* Ta₃AsSe₃ [P6₃/m, hexagonal]: DFT (r2SCAN) ratio of absorption cross-section to particle volume for a small sphere suspended in water at wavelengths of 400 to 700 nm 15 μm²/μm³, ratio of absorption cross-section to particle volume for a small sphere suspended in water at wavelengths of 700 to 1350 nm 5.4 μm²/μm³